First-principles data

Compound, Symmetry, Case, Method, Remark, Result
low-cristobalite SiO2 (101) facet carrying trimethylsilyloxy groups at 2.4/nm² and OH at 2.4/nm², -, "O atom (bonded to O and Si of the surface; accepting an H bond from O) of adsorbed atomic O, 0.61 nm⁻² coverage", r2SCAN+rVV10, "one of several forms of this termination; at best metastable, as a reacted form is lower; a bond of the surface opens", bond length O-O (to the surface) 1.49 Å; bond length O-Si (to the surface) 1.68 Å; hydrogen-bond length from H to its acceptor (accepted from O) 2.24 Å; height above the adsorbate-free surface's top heavy atom -4.0 Å
α-Al2O3, R-3c, "Ga on Al's site next to interstitial O, charge 0, C1 symmetry", HSE06 at r2SCAN's lattice, -, bond length O-O (at the defect) 1.427 Å
InGaZnO4, P2/m, "Al on Ga's site next to interstitial O, Ga and Zn ordered in rows, charge +1, C1 but nearly Cs symmetry", DFT-r2SCAN, -, bond length O-O (at the defect) 1.341 Å; mean distance from Al to 4 O neighbours (for the defect's Al) 1.820 Å; net spin moment 1 μB
monoclinic HfO2, P21/c, "Zr on Hf's site next to interstitial O, charge 0, at a 3-fold site of O, C1 symmetry", DFT-r2SCAN, -, bond length O-O (at the defect) 1.481 Å; net spin moment 0 μB